Calculated properties

- amorphous-state AlF3, reaction Al* + F* + H(Me2amd)(g) → Al(Me2amd)* + HF(g) (Me2amd = N,N'-dimethylacetamidinate) at a top Al atom (originally bonded to 5 F), 1.39 nm² cell: ωB97M-V//r2SCAN+rVV10 (remark: not checked against measurements; one site of one small amorphous model) reaction energy of the ligand uptake step -0.03 eV
- bare amorphous HfO2, reaction Hf(CF3COO)3* + CF3COOH(g) → Hf(CF3COO)4* + H* (on O) at a top Hf atom (originally bonded to 5 O), 1.19 nm² cell: r2SCAN+rVV10 (remark: not checked against measurements; a state may be metastable; crowded by its periodic images; one patch of a glass that a learned potential made) reaction energy of the ligand uptake step -1.19 eV
- α-Al2O3(0001) slab with a fluorinated surface holding 15.3 F per nm², reaction Al* + F* + Sn(acac)2(g) → Al(acac)* + SnF(acac)(g) at a top Al atom (originally bonded to 3 O and 3 F), 1.37 nm² cell: rev-vdW-DF2//r2SCAN+rVV10 (remark: not checked against measurements) reaction energy of the ligand uptake step 1.36 eV